Simulation summary

ScPtSn [P-62c, No. 190], (11-22) face, outermost layer Pt, subsurface Sn by r²SCAN → work function 4.41 eV
Dy2Be2GeO7 [P-421m], (100) surface, ending in O over Dy, from the bulk band edges by r²SCAN (remark: 4f levels left out) → electron affinity 1.26 eV
Co21Ga1.5Ti0.5B6 [Fm-3m, No. 225], random mixed crystal by r²SCAN → formation energy -0.14 eV per atom
Ca2MgO3 [P-3m1], Li on Mg's site by r²SCAN with HSE06 band edges (remark: further charges may be stable) → transition level above valence band (0/-1) 1.05 eV, transition level below conduction band (0/-1) 4.68 eV